Computed values

Within r2SCAN meta-GGA, NiAs-type IrSn is found to have a shear modulus of 63 GPa and a Young's modulus of 169 GPa.